PBEsol on HSE06 geometries run on w-AlN, lithium-lithium pair (Li_Al–Li_Al), charge -1, spin 1/2, about C1 symmetry, nucleus: Li with 4 N at 1.88 to 2.03 Å, part of the defect, 1.95 Å from the atom with the most spin (remark: the ground state is unsure) finished: contact hyperfine coupling to the lithium-7 nucleus = -1.81 MHz, anisotropic ⁷Li hyperfine constant b (A∥ = a + 2b) = -2.32 MHz, C_Q(⁷Li) = 0.37 MHz, site spin magnetisation (Voronoi-cell integration) = 0.049 electrons